{"compound": "β-Si3N4", "system": "interstitial rhodium (Rh(i)), net spin moment: 1 μB for charge +2, 2 μB for charge +1", "method": "HSE06", "remark": "such barriers missed their lab check, and real ones can be far lower", "hole capture barrier Eb (classical, CCD, initial charge state q = +1) [eV]": 0.03, "hole capture barrier from Marcus theory (initial charge state +1) [eV]": 0.04}
{"compound": "Si", "system": "niobium at a substitutional site (Nb(Si)), net spin moment: 0 μB for charge +1, 1 μB for charge 0", "method": "r2SCAN", "remark": "one vibration describes it poorly; such barriers missed their lab check, and real ones can be far lower", "hole capture barrier Eb (classical, CCD, initial charge state q = 0) [eV]": 0.18, "hole capture barrier from Marcus theory (initial charge state 0) [eV]": 0.01}